First-principles data

Task: estimate the r²SCAN result for TiNiRhSn in I-4m2.
Answer: formation enthalpy -0.56 eV/atom

Task: estimate the r²SCAN result for PdCuAg2 in Pmma.
Answer: formation enthalpy -0.03 eV/atom

Q: What does r²SCAN+U give for Na4NiF6 in R-3c?
A: The formation enthalpy is -2.77 eV/atom.

Task: estimate the r²SCAN+rVV10 result for Au5Ge2Te7 in C2.
Answer: formation enthalpy 0.01 eV/atom

Q: What does r²SCAN give for SrNi4P3 in P4/mmm?
A: The formation enthalpy is -0.73 eV/atom.

Q: What does r²SCAN+rVV10 give for Rb2HgAuCl6 in C2/m?
A: The formation enthalpy is -1.33 eV/atom.

Q: What does r²SCAN give for Ca5Mg4In4 in I4/m?
A: The formation enthalpy is -0.38 eV/atom.

Q: What does r²SCAN give for MgAg4Au2 in P1?
A: The formation enthalpy is -0.17 eV/atom.

Task: estimate the r²SCAN result for CoRh2Ir in Cm.
Answer: formation enthalpy 0.01 eV/atom

Task: estimate the r²SCAN result for Mg4In in Imma.
Answer: formation enthalpy -0.03 eV/atom

Q: What does r²SCAN give for SrIrSi3 in I4mm?
A: The formation enthalpy is -0.65 eV/atom.

Q: What does r²SCAN give for BaLu2S4 in Pnma?
A: The formation enthalpy is -2.43 eV/atom.

Task: estimate the r²SCAN+rVV10 result for C12H16Br2CuN8 in C2/c.
Answer: formation enthalpy -0.12 eV/atom

Q: What does r²SCAN+U give for FeP2O7 in Cc?
A: The formation enthalpy is -2.02 eV/atom.

Task: estimate the r²SCAN result for Sc2TaFe in Imm2.
Answer: formation enthalpy 0.09 eV/atom

Q: What does r²SCAN give for bcc sodium?
A: The formation enthalpy is 0.00 eV/atom.

Q: What does r²SCAN give for BaRuO4Cl in P-1?
A: The formation enthalpy is -1.63 eV/atom.

Q: What does r²SCAN give for Sr3Mg3Ga8 in Immm?
A: The formation enthalpy is -0.43 eV/atom.

Task: estimate the r²SCAN result for Hf8Sn in I4/mmm.
Answer: formation enthalpy -0.11 eV/atom

Q: What does r²SCAN+U+rVV10 give for Al2CrCl8 in Pca21?
A: The formation enthalpy is -1.64 eV/atom.

Q: What does r²SCAN give for NaCoMnSe3 in P21/m?
A: The formation enthalpy is -0.75 eV/atom.

Q: What does r²SCAN give for ScNiRhSi2 in I-4m2?
A: The formation enthalpy is -0.92 eV/atom.

Task: estimate the r²SCAN result for TmAgSi in P-62m.
Answer: formation enthalpy -0.64 eV/atom

Task: estimate the r²SCAN result for La2AgAu3Ge4 in P-4m2.
Answer: formation enthalpy -0.61 eV/atom